Ni2Ga3 [No. 164] by r²SCAN + spin-orbit coupling (remark: not checked against measurements) => G/A (ballistic) across (0001) 0.461 ×10¹⁵ S/m², G/A (ballistic) across (10-10) 0.608 ×10¹⁵ S/m², G/A (ballistic) across (11-20) 0.597 ×10¹⁵ S/m², G/A (ballistic) across (10-11) 0.577 ×10¹⁵ S/m², mean ballistic G/A, averaged over all planes 0.564 ×10¹⁵ S/m²
amorphous HfO2 on amorphous In2O3, In atom (bonded to 5 O at 2.12 to 2.27 Å; 5.0 Å into the amorphous In2O3 from the interface) in a stack by HSE06 ΔSCF (remark: atoms' shifts narrowly missed their lab check; one small model of the interface) => In 3d core-level shift with respect to the mean binding energy in the a-In2O3 interior 0.35 eV
elementary step WF2(ads) + H(ads) → WF(ads) + HF(ads) on tetragonal WSi2(112) with Si termination by harmonic transition-state theory on r²SCAN+rVV10//rev-vdW-DF2 (remark: the same calculation in rev-vdW-DF2 missed its lab check on barriers; the saddle is only one stage's, and another may be higher; DFT didn't follow the whole path) => log10 of the forward rate constant in s⁻¹ at 200 °C, per site at unit coverages -0.8, log10 of the forward rate constant in s⁻¹ at 300 °C, per site at unit coverages 1.6, log10 of the forward rate constant in s⁻¹ at 400 °C, per site at unit coverages 3.3, log10 of the reverse rate constant in s⁻¹ at 300 °C, per site at unit coverages 8.2
Pt2NiGe [Fmmm], axes a < b < c by r²SCAN => lattice parameter a 7.363 Å, b lattice parameter 7.684 Å, c lattice constant 7.845 Å
first intermediate in the aqueous oxidation of the Ge-Si bond of Ge(GeH3)(SiH3)(OH)-SiH3 (a cluster model of SiGe) by peracetic acid, 3 further explicit waters, etchant at 1 mol/L, multistep oxidation; at this point: with the bond whole by ωB97M-V/SMD//B3LYP-D4 => WBI(Ge–Si_leaving) 0.91, net atomic charge of the germanium centre from intrinsic atomic orbitals 0.29 e, net atomic charge of the leaving Si from IAO population analysis 0.57 e
amorphous InGaZnO4, In atom (bonded to 5 O; 2.66 Å from the defect) at interstitial H (charge +1; as a hydroxyl; nearest metals Ga at 2.3 Å, In at 2.7 Å, In at 2.8 Å, Ga at 2.8 Å and In at 3.0 Å) by r²SCAN (remark: such values missed their lab check, which had only other elements; a learned potential made the glass) => ¹¹⁵In quadrupolar coupling constant C_Q -189 MHz, quadrupolar asymmetry parameter η_Q 0.76
amorphous phase of In-Ga-Zn-O with 3:1:2 cation stoichiometry, O vacancy (charge +1; the missing O was bonded to 2 In and 1 Ga; nearest metals In at 1.9 Å, In at 2.1 Å, Ga at 2.3 Å, In at 3.3 Å and In at 3.7 Å) by r²SCAN (remark: not checked against measurements; a learned potential made the glass; it may ionize in a larger cell; this form is never the stable one in HSE06) => second-moment width √M_2 of the full In, Ga and H ESR hyperfine envelope 192.5 mT, second-moment width √M_2 of the full In, Ga and H ESR hyperfine envelope omitting the nucleus with the largest share of M_2 101.3 mT, participation ratio P of the spin distribution (~170-atom cell, whole cell = 1) 0.068
Ge_2O≡Ge dangling bond near the Ge(001)/HfO2 interface, 0.4 Å into the Ge from interface 2, the lower (001) face of Ge against HfO2, total charge +1, reaction: Ge-H + H on an anion → bare Ge + H2 by r²SCAN (remark: one path at one site in one model; the end is hardly a minimum; the end differs between HSE06 and r2SCAN; not checked against measurements) => product-state energy referenced to the neutral dangling bond alone, gaseous H2 and a hole at the valence band edge of Ge 1.21 eV
clean Ge(100) (p(2×2), buckled dimers), recoil ejection of Ge from the surface, kick along the outward normal to the Ge atom, which has 4 Ge-Ge bonds to the surface and lies 1.62 Å below the highest atom, 1.28 nm² cell at 0 K, one trajectory after a recoil of 9.06 eV by r²SCAN molecular dynamics => potential energy change at 10.46 fs 0.85 eV, potential energy change at 22.62 fs 2.28 eV, potential energy change at 36.17 fs 2.65 eV, potential energy change at 50.72 fs 3.11 eV, potential energy change at 66.25 fs 3.89 eV, potential energy change at 83.35 fs 4.75 eV
free sheet of graphene, one impact of a neutral 35 eV Ar atom, incident along the normal, aimed at a point 0.1 Å from the middle of the widest gap between the top atoms, on a line that passes 1.32 Å from C at the top and 1.36 Å from C at the top, slab at 0 K by r²SCAN molecular dynamics (remark: not checked against measurements; one trajectory, not a mean) => number of broken bonds remaining in the slab 0.00
the aqueous equilibrium [MoF2(H2O)4]⁺ + F⁻ ⇌ [MoF3(H2O)3] + H2O by ωB97M-V/SMD//B3LYP-D4 with no outer waters (remark: this method missed its lab check; the method's mean absolute error on like measurements is 8.1 log units) => log₁₀ K_bind (25 °C) 15.5, Δ_rG° at 25 °C -88.8 kJ mol⁻¹
amorphous SiO2 with 4.1 OH per nm², MoO2Cl2 adsorbed on a full inhibitor layer of pyridine (bound by pyridine → pyridine*; 2.1 per nm²), 1.45 nm² cell, gas at 10 Pa by transition-state theory on r²SCAN+rVV10 (remark: not checked against measurements; one patch of a glass that a learned potential made; the slab has a lower form; with estimated vibrations) => log₁₀ of the equilibrium fractional surface coverage of the undissociated molecule at 400 °C, reactions excluded -5.6
elementary step SiF3CH3* → CH3* + SiF3* on Si-terminated PtSi(011) (b < a < c setting) by RPBE//rev-vdW-DF2 (remark: the reactant is unbound in this method, so this means little) => forward activation barrier from the adsorbed reactant 1.96 eV
vapor-phase ligand metathesis of ZrCl4 with Si2H6 giving ZrHCl3 and SiH3SiH2Cl by transition-state theory with Eckart tunneling on ωB97M-V//ωB97X-D3(BJ) (remark: not checked against measurements) => log₁₀ of the second-order rate constant (cm³ molecule⁻¹ s⁻¹) in the infinite-pressure limit at 100 °C -30.2, log₁₀ of the second-order rate constant (cm³ molecule⁻¹ s⁻¹) in the infinite-pressure limit at 200 °C -26.8, log₁₀ of the second-order rate constant (cm³ molecule⁻¹ s⁻¹) in the infinite-pressure limit at 300 °C -24.6, log₁₀ of the second-order rate constant (cm³ molecule⁻¹ s⁻¹) in the infinite-pressure limit at 400 °C -23.0
an O vacancy in amorphous Ga-Zn oxide (Ga:Zn = 1:2), mean over 9 sites with 1 Ga + 3 Zn around the O site by HSE06 (remark: a learned potential made the glass; probably too shallow; leaves out levels buried in the valence band) => filled Kohn-Sham defect level relative to the conduction band minimum, charge 0 -1.70 eV
alpha-Al2O3 [No. 167], Se dopant on an O site (Se_O), net spin 0 μB at charge +6 and 1 μB at charge +5 by HSE06 (remark: it has rearranged away from the named sites; an unsure charge correction; such barriers missed their lab check, and real ones can be far lower) => E_b,p (classical, CC diagram, q = +5 before capture) 0.42 eV, activation barrier for capture of a hole at charge +5, Marcus model 0.41 eV
AlAs, Se dopant on an As site (Se_As), charge +1, no free-carrier scattering, 1e20 defects/cm³ by PBEsol (partly with r²SCAN force constants) + T-matrix and Boltzmann transport (remark: the same calculation in r2SCAN missed its lab check on dopants that give free carriers; the defect's scattering is probably a little low; the change in the bonds probably reaches beyond the atoms calculated) => lattice thermal conductivity κ_L at 300 K including only the force-constant perturbation of the defect 64.6 W m-1 K-1
gas-phase reaction Sb(NEtMe)3 → SbH(NEtMe)2 + MeN=CHMe by PBE0-D3(BJ) (remark: not checked against measurements) => reaction enthalpy ΔH_r at T = 298 K 94.3 kJ mol⁻¹, entropy of reaction at 298 K and 1 bar 189 J/(mol K)
F⁻-mediated splitting of In(OH)2(H2O)-OIn(OH)2(H2O) (In2O3 model cluster) at its In–O bond under aqueous conditions, 3 further explicit waters, etchant at 1 mol/L, a path on which the metal first binds the new group by ωB97M-V/C-PCM//B3LYP-D4 (remark: this method missed its lab check; the change with temperature is unreliable; the metal has fewer neighbors than in many solids, so may react far more easily than its film; the metal may hold too few waters; ωB97M-V's barriers on metals are below measured ones; forms with a further bridge, which can be much lower, were left out) => log10 of the Eyring rate constant per bond (s⁻¹) at 80 °C and 1 M etchant 8.8
Hf [No. 194], substitutional Al (Al_Hf) by RPBE on r²SCAN geometries (remark: not checked against measurements) => solution energy of Al relative to bulk Al -0.58 eV
reaction 9/2 [Cu(Me-amd)]2(g) + 13 Al(CH3)3(g) → Cu9Al4(s) + 9 Al(Me-amd)(CH3)2(g) + 21 CH3(g), Me-amd: N,N'-dimethylacetamidinate by ωB97M-V with measured sublimation enthalpies and rev-vdW-DF2's formation energy of the solid (remark: this method missed its lab check) => change in enthalpy on reaction, ΔH, at 298 K 15.87 eV
zinc-blende Si0.5Ge0.5, interstitial Ge (Ge_i), an ordered alloy, charge +1, spin 1/2, about Cs symmetry by HSE06 (remark: this charge is never the stable one) => total spin population on the Ge atoms 0.36 electrons, total spin population on the Si atoms 0.64 electrons
bare Ru(0001), F atom (bonded to Hf, and to Ru of the surface; one of 3 alike) of intact adsorbed HfF4, coverage 0.99 per nm² by r²SCAN ΔSCF on r²SCAN+rVV10 geometries (remark: not checked against measurements) => F 1s binding energy shift relative to F bonded to Hf in gas-phase HfF4 (work function of the adsorbate-free surface added) -3.50 eV, initial-state F 1s chemical shift referenced to Hf-bonded F in the free HfF4 molecule, after adding the surface's pre-adsorption work function -0.40 eV, F 1s final-state shift (screening part only) vs. Hf-bonded F in HfF4(g), after adding the adsorbate-free surface work function -3.10 eV
InGaZnO4 (R3m) with Si on 25% of the In sites (3.1×10²¹ cm⁻³), crystal with Ga and Zn in separate layers, periodic array of neutral dopants, at the undoped r2SCAN lattice, no spin-orbit coupling by LAK on r²SCAN geometries (remark: not checked against measurements) => E_F relative to the CB edge (undoped host, rigid bands, equal number of added electrons) 1.952 eV, rigid-band density of states at the Fermi level of the undoped host at the same electron concentration 3.4e+21 per eV per cm³
polar orthorhombic (Pca21) ZrO2 with Mn on 3.12% of the cation sites and compensating vacancies on 1.56% of the O sites, stress-free, one quasi-random Zr31MnO63 cell by LDA (remark: not checked against measurements) => ε_∞ (mean) 5.53
adsorbate-free Rh(111), Cl atom (bonded to Si, and to Rh of the surface) of intact adsorbed SiMe3Cl, coverage 1.01 per nm² by r²SCAN+rVV10 (remark: at best metastable, as a reacted form is lower) => Cl–Si bond length 2.14 Å, interatomic distance of the Cl-Rh bond (adsorbate to substrate) 2.49 Å, z coordinate relative to the highest non-hydrogen atom of the slab without adsorbate 2.6 Å
zinc-blende SiC, B dopant on a Si site (B_Si), 3C polytype, charge 0, spin 1/2, about C3v symmetry, nucleus: Si with 4 C at 1.89 Å, 4.65 Å from the atom with the most spin, mean of 3 alike by PBEsol on HSE06 geometries => atomic spin population (Voronoi partitioning) 0.005 electrons
Gd-doped monoclinic HfO2 (P21/c) with Gd on 12.5% of cation sites and charge-compensating vacancies on 3.12% of O sites, clamped to the polar phase's (001) plane at -2% biaxial strain, in its own lowest orientation, one quasi-random Hf28Gd4O62 cell by PBEsol (remark: not checked against measurements) => pseudocubic lattice parameter, shortest axis 4.962 Å, intermediate pseudocubic lattice constant 5.145 Å, max(a_pc, b_pc, c_pc) 5.391 Å
ordered Ge0.25Si0.75 [No. 115], interstitial H atom (H_i), an ordered alloy by HSE06 => distance between H and its nearest neighbor Si in the +1 charge state 1.60 Å, distance between H and its nearest neighbor Si in the -1 charge state 1.67 Å
amorphous phase of In-Ga-Zn-O with 1:1:4 cation stoichiometry, Zn atom (bonded to 4 O; 3.37 Å from the defect) at an O vacancy holding one H (charge +1; as H on metal; the missing O was bonded to 1 Ga and 3 Zn; nearest metals Ga at 1.7 Å, Zn at 1.9 Å, Zn at 2.5 Å, Zn at 2.6 Å and Zn at 3.2 Å) by LAK on r²SCAN geometries (remark: such values missed their lab check; a learned potential made the glass; includes a lasting rearrangement of the glass; the sign means little, as η is near 1) => ⁶⁷Zn C_Q -15.8 MHz
RuO2 (110), bare, reaction H2 → H* + H*, 1.18 nm² cell by RPBE//r²SCAN+rVV10 (remark: r2SCAN+rVV10 missed its lab check on barriers; its electronic state is in doubt; r2SCAN+rVV10's magnetism here may be an artefact) => surface reaction barrier starting from the adsorbed state 0.39 eV, TS energy relative to separated reactants 0.22 eV
Li2Pd [P6/mmm] by r²SCAN (remark: not checked against measurements; the phonons aren't converged; the lattice has imaginary phonons at 295 K in one or more functionals) => resistivity–mean free path product for transport along a, constant-λ approximation 20.3 ×10⁻¹⁶ Ω m², ρ₀λ product along c (constant mean free path approximation) 7.33 ×10⁻¹⁶ Ω m², ρλ averaged over directions at constant λ 12.8 ×10⁻¹⁶ Ω m²